DFT results

Within hybrid DFT (HSE06), Sr2TaN3 (C2/c) is found to have an electronic permittivity of 5.04, a refractive index of 2.25, a birefringence of 0.059, a reflectance below the gap of 0.147 and an electronic polarisability of 14.6 Å³ per formula unit.